Simulation summary

Ta8CoNi3 (No. 89) | PBEsol (remark: doubtful: it includes the strain energy of another functional's geometry) | energy of mixing from Ta2Co and Ta2Ni in the I4/mcm structure -2.638 meV/atom